Task: estimate the TM result for Sc4PSe3 (Pm-3m) (+2% biaxial strain in the (111) plane, other dimensions held).
Answer: computed E_g 0.0 eV

Q: What does SCAN+rVV10 give for tetragonal LaMg3Ca2 (P4/mmm)?
A: The computed E_g is 0.0 eV.

Task: estimate the rVV10 result for triclinic AsF4 (P1) (at 1.5 GPa).
Answer: computed E_g 4.3 eV

Task: estimate the GAM result for tetragonal TlCr2 (I4/mmm).
Answer: computed E_g 0.0 eV

Q: What does OFR2 give for orthorhombic ZrAl2O5 (Cmcm) (-1% biaxial strain in the (001) plane)?
A: The computed E_g is 4.9 eV.

Task: estimate the PBEsol+D3 result for tetragonal Zn4SeSPo2 (I-4).
Answer: computed E_g 0.6 eV

Task: estimate the TPSS result for InAlSe3 (R32) (on the lattice of InAlS3).
Answer: computed E_g 1.4 eV

Task: estimate the QSGW result for rhombohedral PbZnO3 (R-3).
Answer: computed E_g 2.2 eV